Simulation summary

WSiC2(11-20) surface [P3m1], 7.7 Å film / PBE / density of states within about 0.2 eV of the Fermi level: 0.351 states/eV per atom
Ti3CN2(10-10) surface [P-3m1], 10.4 Å film / PBEsol / mean distance to the nearest neighbour: 2.006 Å / distance between the film's outermost nuclei: 9.139 Å / shortest distance between two atoms: 1.885 Å